non-crystalline SiO2 with free OH at an areal density of 1.4 nm⁻², etch step (*O)3SiF + HF(g) + HF(g) → (*O)2SiF2 + *OH + HF(g) (HF breaking the Si-O back bond, with a second HF as the proton's relay), at the Si that starts bonded to F at 1.58, O at 1.63, O at 1.63 and O at 1.65 Å, whose 1.65 Å bond breaks, 1.45 nm² cell; r2SCAN+rVV10 (remark: one patch of a glass that a learned potential made; one site of one small amorphous model; other bonds change too; the surface is metastable, as it has a lower form); ν_imag(TS) (lower bound) 608 1/cm
(2×1)-reconstructed Si(001) slab with the remaining surface sites capped by Cl atoms, reaction Br* + H* → HBr(g) (recombinative desorption) at the two atoms of one dimer (Si-Br and Si-H), 2.36 nm² cell; r2SCAN+rVV10 (remark: the saddle may be that of another motion; so low a frequency is only rough); lower bound for the imaginary frequency ν‡ at the saddle point 151 1/cm
clean (110) facet of W, reaction C6H6N* + NH3 → aniline + NH2* at a full inhibitor layer of aniline (bound by aniline → C6H6N* + ½ H2; 2.0 per nm²), 1.48 nm² cell; r2SCAN+rVV10 (remark: the reference surface relaxed to a lower form); lower bound on the magnitude of the imaginary vibrational frequency at the transition state 948 1/cm; zero-point energy correction to the transition-state energy relative to the separated reactants 0.03 eV
clean (111) facet of Cu, reaction MoO2Br2 → MoO2Br* + Br*, 0.88 nm² cell; r2SCAN+rVV10 (remark: a structure isn't fully relaxed; an unconfirmed saddle); lower bound on the magnitude of the imaginary vibrational frequency at the transition state 21 1/cm
clean GaSb(110), reaction P (adatom) + Sb (top layer) → P (top layer) + Sb (adatom) (an adatom's exchange into the top layer), 1.58 nm² cell; r2SCAN+rVV10; lower bound on the imaginary vibrational wavenumber of the transition state 97 1/cm
clean TiSi2(001) with the C54 structure, reaction C3H9Si* + H2 → C3H10Si + H* at a full inhibitor layer of (dimethylamino)trimethylsilane (bound by SiMe3(NMe2) → SiC3H9* + C2H6N*; 1.3 per nm²), 1.57 nm² cell; r2SCAN+rVV10 (remark: the slab has a lower form); lower bound on the magnitude of the imaginary vibrational frequency at the transition state 860 1/cm; zero-point energy correction to the transition-state energy relative to the separated reactants 0.04 eV
Si0.5Ge0.5(100)-(2×1), with one H on each dimer atom, etch step (*Ge)(*Si)SiF2 + HF(g) + H2O(g) → (*Si)SiF3 + *GeH + H2O(g) (HF breaking the Si-Ge back bond, with H2O as the proton's relay; once the site has reacted with 1 HF), at a site where one Si atom starts bonded to F at 1.60, F at 1.60, Si at 2.35, Ge at 2.38 Å, 1.22 nm² cell; r2SCAN+rVV10 (remark: one random arrangement of the alloy); lower bound on ν‡, the imaginary frequency at the saddle point 99 1/cm
β-Si3N4(0001) with a mixed termination of 6.0 NH2 nm⁻² and 6.0 NH nm⁻², etch step (*N)2SiF2 + COF2(g) → (*N)SiF3 + *N(COF) (COF2 breaking the Si-N back bond; once the site has reacted with 1 HF; the site also has a dative bond to *NH2), 1.50 nm² cell; r2SCAN+rVV10 (remark: so low a frequency is only rough); ν_imag(TS) (lower bound) 149 1/cm